First-principles data

According to PBE, VHI [P63/mmc] (at 2 GPa) has a ΔV/V_0 of -4.922 %.

According to PBE, tetragonal GST124 [I4̄m2, no. 119] (external pressure of 0.5 GPa) has a ΔV/V_0 of -1.224 %.

According to r²SCAN+rVV10, rhombohedral In₂B₃N₃As₂ [R3m, no. 160] (external pressure of 6 GPa) has a ΔV/V_0 of -5.969 %.

At the PBE level, γ-zirconium monohydride (external pressure of 12 GPa) shows a ΔV/V_0 of -8.537 %.

According to r²SCAN, tetragonal Ta₂Nb₂CN₃ [P4/mmm, no. 123] (external pressure of 2 GPa) has a ΔV/V_0 of -0.590 %.

At the PBEsol level, hexagonal HfWAlC [P6̄m2, no. 187] (external pressure of 2 GPa) shows a ΔV/V_0 of -1.060 %.

According to LDA, Pb3AsPO8 [R3m] (at 8 GPa) has a ΔV/V_0 of -6.557 %.

According to PBE, trigonal ordered In₀.₅Ga₀.₂₅Al₀.₂₅N [P3m1, no. 156] (external pressure of 3 GPa) has a ΔV/V_0 of -1.971 %.

According to PBEsol, PbSnCdSe3 [I4mm] (at 4 GPa) has a ΔV/V_0 of -6.114 %.

At the LDA level, tetragonal KLaZr₂O₆ [I4̄2m, no. 121] (external pressure of 4.5 GPa) shows a ΔV/V_0 of -2.409 %.

According to rev-vdW-DF2, 2H-tungsten diselenide (external pressure of 2 GPa) has a ΔV/V_0 of -3.966 %.

At the PBE+D3(BJ) level, rhombohedral AuGaSTe [R3m, no. 160] (external pressure of 1 GPa) shows a ΔV/V_0 of -1.736 %.